DFT results

Formula, Case, Functional, Remark, Result
low-density a-InGaZnO₄ (ρ = 5.53 g/cm³), "O atom (bonded to 2 Ga; 3.89 Å from the defect) at interstitial H (charge -1; as H on metal; nearest metals Zn at 1.7 Å, In at 1.9 Å, Ga at 3.1 Å, Ga at 3.4 Å and Zn at 3.4 Å)", r2SCAN, such values missed their lab check; a learned potential made the glass; usually not the lowest form at this charge, C_Q (e²qQ/h) of ¹⁷O 4.95 MHz; electric field gradient asymmetry parameter 0.89
gaseous TaCl2(OMe), name: dichloro(methoxo)tantalum, ωB97M-V//ωB97X-D3(BJ), spin-contaminated, S–T gap E_triplet − E_singlet (without ZPVE) 0.17 eV